Computed values

| Crystal | Space group | Case | Method | Result |
|---|---|---|---|---|
| Hf3Au2Al | Fd-3m | Cu substituting for Au, 1 in 8 | DFT (r2SCAN) | lattice constant a 12.19 Å; mean distance from the doped site to its 12 nearest neighbours 2.846 Å; change in volume per atom -1.271 % |
| SrCu2Sn | R-3m | - | DFT (r2SCAN) | lattice constant a 4.466 Å; lattice constant c 15.87 Å; density 6.059 g/cm³; mean distance to the nearest neighbour 2.719 Å; shortest distance between two atoms 2.610 Å |